gaseous AlMe(O2CH), name: (formato)(methyl)aluminium by ωB97M-V//ωB97X-D3(BJ) -> Al 3s share of the extra electron's orbital in the rearranged anion 40 %, Al 3p share of the extra electron's orbital in the rearranged anion 30 %, C 2p share of the extra electron's orbital in the rearranged anion 12 %, O 2p share of the extra electron's orbital in the rearranged anion 4 %, share of the extra electron's orbital in the rearranged anion that lies outside the free atoms' occupied shells 7 %, root-mean-square radius of the extra electron's orbital in the rearranged anion 2.1 Å